Calculations on vanadium(III) metaphosphate (No. 19) with r²SCAN+U shifted to the HSE06 gap yield a refractive index at 589 nm for light polarized along a of 1.67, a refractive index along the b axis at 589 nm of 1.69 and a refractive index for 589 nm light polarised parallel to the c-axis of 1.66.
Calculations on K₂BiSbS₄ (No. 10) with r²SCAN+rVV10 shifted to the HSE06 gap yield a RI (λ = 589 nm, ⊥ ab plane) of 2.96, a refractive index at 589 nm for light polarized along a of 3.33 and a refractive index along the b axis at 589 nm of 3.34.